the reaction CH3C* → CH3* + C* on Ru(0001) by r²SCAN+rVV10//rev-vdW-DF2 (remark: not checked against measurements) => reaction energy with each species adsorbed separately 0.13 eV
the reaction MoOCl3* → MoCl3* + O* on Mo(110) by RPBE//rev-vdW-DF2 (remark: this method puts whole depositions too far uphill) => reaction energy with each species adsorbed separately -0.21 eV